{"formula": "Ca3Pt4Ga2", "sg": "C2/m", "case": "(010) surface, 8.5 Å film", "xc": "HSE06", "theoretical VBM–CBM gap [eV]": 0.00}
{"formula": "Cd3HgSe3S", "sg": "Amm2", "xc": "MS2", "theoretical VBM–CBM gap [eV]": 0.46}
{"formula": "vacancy-ordered double perovskite PdRb2Br6", "case": "(110)-oriented surface, 14.6 Å film", "xc": "HISS", "theoretical VBM–CBM gap [eV]": 2.12}
{"formula": "hexagonal Ga3PdCa3Ge2", "sg": "P-62m", "case": "(10-10)-oriented surface, 17.9 Å film", "xc": "HSE06", "theoretical VBM–CBM gap [eV]": 0.00}
{"formula": "tetragonal Zn5SSe2Te2", "sg": "I-4m2", "case": "(100)-oriented surface, 4.1 Å film", "xc": "HSE06", "theoretical VBM–CBM gap [eV]": 2.67}
{"formula": "orthorhombic Al2MgGeN4", "sg": "Amm2", "xc": "r2SCAN", "theoretical VBM–CBM gap [eV]": 1.37}
{"formula": "TiAl", "sg": "Pmma", "case": "(010) surface, 13.5 Å film", "xc": "AM05", "theoretical VBM–CBM gap [eV]": 0.00, "experiment": "bulk TiAl (phase not stated): band gap 0 eV (metallic, no gap)"}
{"formula": "CsCd4PAs2", "sg": "P4/mmm", "xc": "HSE06", "theoretical VBM–CBM gap [eV]": 0.96}